| Compound | Space group | Case | Theory | Remark | Result |
|---|---|---|---|---|---|
| tetragonal NbSiAs | #129 | conduction electrons | HSE06 + spin-orbit coupling | - | absolute Seebeck coefficient S(T = 900 K) at doping level N = 1e+18 cm⁻³ -16 μV/K; absolute Seebeck coefficient S(T = 900 K) at doping level N = 1e+19 cm⁻³ -16 μV/K; absolute Seebeck coefficient S(T = 900 K) at doping level N = 1e+20 cm⁻³ -19 μV/K; absolute Seebeck coefficient S(T = 900 K) at doping level N = 1e+21 cm⁻³ -37 μV/K |
| monoclinic Pr5Ru2O12 | #12 | - | DFT-r2SCAN | - | heat of formation -2.84 eV per atom |
| monoclinic LaSbF8 | #11 | hole-type charge carriers | r2SCAN + spin-orbit coupling | The holes are so heavy that they may hop rather than move in bands, which the calculation assumes | absolute Seebeck coefficient S(T = 900 K) at doping level N = 1e+18 cm⁻³ 862 μV/K; absolute Seebeck coefficient S(T = 900 K) at doping level N = 1e+19 cm⁻³ 663 μV/K; absolute Seebeck coefficient S(T = 900 K) at doping level N = 1e+20 cm⁻³ 465 μV/K; absolute Seebeck coefficient S(T = 900 K) at doping level N = 1e+21 cm⁻³ 266 μV/K |
| rhombohedral Sb2Se2S | #160 | hole-type charge carriers | HSE06 + spin-orbit coupling | - | highest power factor normalised by the relaxation time at 300 K 24 ×10¹⁰ W/(m K² s); highest power factor normalised by the relaxation time at 600 K 55 ×10¹⁰ W/(m K² s); highest power factor normalised by the relaxation time at 900 K 81 ×10¹⁰ W/(m K² s) |
| hexagonal RbGa3(SeO3)2F6 | #186 | - | DFT-r2SCAN | - | frequency ω of the strongest infrared-active mode 758 1/cm; absolute infrared intensity of the most intense band 2341 km/mol; summed IR intensity ΣI_IR 6839 km/mol; highest polar LO phonon frequency 901 1/cm |
| cubic AuAl5S8 | #216 | T/K = 300 | DFT-r2SCAN | - | 50% thermal conductivity accumulation frequency 125 1/cm; 90% thermal conductivity accumulation frequency 232 1/cm |
| TeSeO | P21/m | electrons | HSE06 + spin-orbit coupling | - | absolute Seebeck coefficient S(T = 300 K) at doping level N = 1e+18 cm⁻³ -435 μV/K; absolute Seebeck coefficient S(T = 300 K) at doping level N = 1e+19 cm⁻³ -243 μV/K; absolute Seebeck coefficient S(T = 300 K) at doping level N = 1e+20 cm⁻³ -97 μV/K; absolute Seebeck coefficient S(T = 300 K) at doping level N = 1e+21 cm⁻³ -40 μV/K |
| rhombohedral Sc6WO12 | #148 | - | DFT-r2SCAN | - | phonon free energy at 50 K 70 meV per atom; phonon free energy at 100 K 69 meV per atom; phonon free energy at 200 K 62 meV per atom; phonon free energy at 298 K 48 meV per atom; phonon free energy at 600 K -31 meV per atom; phonon free energy at 1000 K -190 meV per atom |